Simulation summary

Within HISS, RhPt2Cu5 in I4/mmm is found to have a density of states within about 0.4 eV of the Fermi level of 0.487 states/eV per atom.
Cd1 Mg1 S1 Se1 (100) in Pmn2$_{1}$ (thickness t = 6.2 Å) was studied in DFT-r2SCAN, where its ionization energy equals 6.2 eV.